Simulation summary

We ran HSE06 on r²SCAN geometries on an O atom (bonded to 3 In and 1 Ga; 3.92 Å from the defect) at interstitial H (charge -1; as a hydroxyl; nearest metals Ga at 2.3 Å, Ga at 2.4 Å, In at 2.8 Å, In at 3.0 Å and In at 3.1 Å) in amorphous ternary oxide containing indium and gallium in a mole ratio of 3 to 1 (remark: such values missed their lab check; a learned potential made the glass; it may ionize in a larger cell; metals trap two of the electrons, and in HSE06 such forms are almost never as stable as charge +1) and found that its C_Q(¹⁷O) is 1.80 MHz.

We ran RPBE//rev-vdW-DF2 on NH-precovered Mo(110) (10.7 NH per nm²) with adsorbed (CH3)3CNH2 (in-plane cell area 1.12 nm²) (remark: the same calculation in rev-vdW-DF2 missed its lab check on clean surfaces) and found that its adsorption energy ΔE_ads (exothermic negative) is 0.45 eV and its ΔE_ads relative to the clean surface (positive = weaker adsorption) is 0.81 eV.

We ran r²SCAN on r²SCAN+rVV10 geometries on a free-standing wurtzite (P6_3mc) ZnO(0001) slab with 7 cation layers (2×2 cell of 36 Å², terminated by 2 OH⁻ (positive face) and 2 H⁺ (negative face), with 1 Zn replaced by Be in the surface cation layer at the positive face) (remark: not checked against measurements) and found that its solution energy (taking up wurtzite BeO and giving off wurtzite ZnO) is 0.496 eV per Be.

When a Tc_{Zr} center in monoclinic zirconia (charge +1, spin 1, about C1 symmetry, nucleus: Tc with 7 O at 1.92 to 2.17 Å, part of the defect and with the most spin) is calculated with DFT-HSE06, the local spin population from Voronoi analysis is 1.610 electrons, the s contribution to the site's PAW-sphere spin magnetisation is 0.007 electrons, the site-projected net spin of p character (PAW sphere) is 0.009 electrons, the d-orbital spin population in the atom's PAW sphere is 1.535 electrons and the f-orbital spin population in the atom's PAW sphere is 0.001 electrons.

We ran ωB97M-V//ωB97X-D3(BJ) on the gas-phase ion-pair formation e⁻ + LaEt2(OH) → LaEt2⁺ + OH⁻ + e⁻ (remark: not checked against measurements) and found that its thermochemical reaction threshold ΔE(0 K) is 8.32 eV.

We ran DFT (LDA) on (Mg, W)-codoped AlN in the rocksalt structure (12.5% and 4.17% of cation sites, respectively) (fully relaxed, single Al40Mg6W2N48 SQS) (remark: not checked against measurements) and found that its a is 4.062 Å.

We ran rev-vdW-DF2 on an ordered monolayer of the carboxylic acid C13H23F3O2 (R-COOH → RCOO* + H*, R = 12,12,12-trifluorododecyl, H* on a surface anion) on bare rutile TiO2(110) (3.92 molecules per nm², 3 per cell) (remark: this kind of calculation missed its lab check; sensitive to the slab's thickness; such changes were mostly too negative; not every molecule is bonded to the surface; protons moved, so the layer isn't quite the equation's product) and found that its work function change upon coating (vacuum level shift, no band bending) is -0.64 eV.

When an O atom (bonded to 3 In and 1 Zn; 2.74 Å from the defect) at an O vacancy holding one H (charge +1; as H on metal; the missing O was bonded to 2 In and 1 Zn; nearest metals Zn at 1.9 Å, In at 2.2 Å, In at 2.6 Å, Zn at 2.7 Å and In at 3.3 Å) in amorphous ternary oxide containing indium and zinc in a mole ratio of 5 to 1 is calculated with DFT-r2SCAN (remark: such values missed their lab check; a learned potential made the glass; includes a lasting rearrangement of the glass), the C_Q(¹⁷O) is 2.19 MHz and the EFG asymmetry parameter η is 0.22.

When RuCl4 + SiF2 → Ru(SiClF2)Cl3 (insertion, gas phase) is calculated with ωB97X-D3(BJ), the ruthenium–chlorine distance across the broken bond in the product is 3.55 Å, the Mayer bond order (MBO) of the cleaved Ru–Cl bond in the product is 0.05, the Ru-Si distance in the product (new bond) is 2.25 Å, the Mayer bond order of the new Ru-Si bond in the product is 1.07, the Si-Cl distance in the product (new bond) is 2.02 Å and the Mayer bond order of the new Si-Cl bond in the product is 1.21.

When HI adsorbed on Si-terminated tetragonal MoSi2(112) precovered with 5.6 I per nm² (1.24 nm² cell) is calculated with rev-vdW-DF2 (remark: this method missed its lab check on clean surfaces; the surface itself rearranges; the search may have missed a lower arrangement of the layer), the adsorption energy ΔE_ads (exothermic negative) is -0.23 eV.

When an O vacancy with 2 N in place of 2 O beside it near the interface of Al2O3 on GaN(0001) (depth 0.8 Å in a-Al2O3 from interface 1 with the Ga face (0001) of GaN) is calculated with DFT-r2SCAN (remark: one site in one model; the glass itself may hold the carrier; involves a charge at which two N have bonded as N2 or its anion; the defect moves or rebonds away from this site; includes a wider rearrangement of the stack; the same calculation in HSE06 missed its lab check), the Et − Ev (+4/+3), GaN is 0.46 eV and the Et − Ev (+3/0), GaN is 0.55 eV.

When the reaction H2S → SH* + H* (dissociative adsorption) on bare Ge(100) showing the p(2×2) buckled-dimer structure (A = 1.28 nm² per surface cell) is calculated with r²SCAN+rVV10, the ZPE correction to the activation barrier, relative to the adsorbed state is -0.10 eV, the difference in zero-point energy between the transition state and the separated reactants is -0.02 eV, the zero-point vibrational contribution to ΔE_ads in the pre-reaction state is 0.07 eV and the ZPE correction to the reaction energy, separated reactants → product is 0.04 eV.

We ran RPBE//rev-vdW-DF2 on CHF2 adsorbed on Rh(100) (remark: the same calculation in rev-vdW-DF2 missed its lab check) and found that its formation energy E_f with respect to gaseous HF, CH4 and H2 is 2.44 eV.

We ran HISS on a Fe_{Zn} center in wurtzite zinc oxide (P6_3mc, no. 186) (net spin moment: 5 μB for charge +1, 4 μB for charge 0) (remark: such barriers missed their lab check, and real ones can be far lower) and found that its ΔEb for electron capture, q = +1 (classical, from potential energy curves along the configuration coordinate) is 0.01 eV, its Marcus barrier for conduction-band electron capture by the +1 charge state is 0.01 eV, its Eb,p (classical, CC diagram, q = 0 before capture) is 0.62 eV and its ΔEb for h⁺ capture (Marcus), initial charge state 0 is 0.60 eV.

When thermal ALD of NiSi on Ni/Si-terminated NiSi(010) (axes b < a < c) from Ni(tmeda)Cl2, then SiH4, then H2 (doses: 10 Pa for 2 s then 100 Pa for 10 s then 100 Pa for 10 s, with 5 s purges, tmeda: tetramethylethylenediamine) is calculated with a mean-field microkinetic model on r²SCAN+rVV10//rev-vdW-DF2 (worse than guessing on published processes) (remark: this model missed its lab check; growth from the precursor alone may be false; the model has no sink for the precursor's carbon, so any that stays limits growth; no sign that the precursor is stable; some by-products' volatility is assumed; the precursor may be bound too weakly, as this method favours another spin; saturation is unsure, as dense layers rebuild the surface; a dose's limit may be the assumed depth at some temperatures), the maximum deposition temperature within the ALD window, scanned from 50 to 400 °C is 50 °C.

We ran detailed balance with unit sticking on rev-vdW-DF2 on Al(C2H5)2(EtCp) adsorbed on Al/Ru-terminated RuAl(110) (remark: this method missed its lab check on binding energies; an adsorbate's ring lies on the surface, and has nearly left its metal) and found that its log10 k_des(200 °C) in s⁻¹ is -14.2, its log10 k_des(300 °C) in s⁻¹ is -7.9 and its log10 k_des(400 °C) in s⁻¹ is -3.5.